According to GGA-PBEsol, AlCdAuSc in No. 216 has a lattice constant a of 6.638 Å, a density of 8.660 g/cm³ and a mean distance to the nearest neighbour of 2.874 Å. At the PBE+D3(BJ) level, MoSnS₄ in No. 187 shows a lattice constant a of 3.367 Å, a lattice constant c of 11.88 Å, a density of 4.881 g/cm³, a mean distance to the nearest neighbour of 2.500 Å, a shortest distance from Mo to its first shell of neighbours of 2.455 Å and a longest distance from Mo to its first shell of neighbours of 2.455 Å.